With r2SCAN+U, we obtain for γ-NaFeO2 (remark: without LO-TO splitting) a maximum zone-center phonon frequency (no LO-TO splitting) of 740 cm^-1.